DFT results

Compound, Symmetry, System, Theory, Result
W3Mo2, C2/m, +0.8% biaxial strain in the (001) plane, r2SCAN, longest distance from W to its first shell of neighbours 2.762 Å; strain normal to the (001) plane -0.611 %
hexagonal NbTiS4, "P-6m2, No. 187", -, PBE+D3(BJ), density of states within about 0.2 eV of the Fermi level 0.526 states/eV per atom
LaNiSnH2, P63/mmc, +3% uniaxial strain along [0001], r2SCAN, volume 15.1 Å³ per atom
tetragonal YScInN3, "I4mm, No. 107", -1% biaxial strain in the (100) plane, r2SCAN, lowest optical phonon at the zone centre (negative if imaginary) 116.1 cm⁻¹
AgMgAuSn, F-43m, -, SCAN, density of states within about 0.2 eV of the Fermi level 0.260 states/eV per atom; mean Fermi velocity 9.168 10⁵ m/s
trigonal W3NbS7Se, "P3m1, No. 156", -, PBE+rVV10L, calculated band gap 0.00 eV
monoclinic CdBe3Te4, "Cm, No. 8", -, PBEsol, energy of formation -0.29 eV per atom
tetragonal CuO, "P42/mmc, No. 131", +1% biaxial strain in the (001) plane, LDA, strain normal to the (001) plane -0.780 %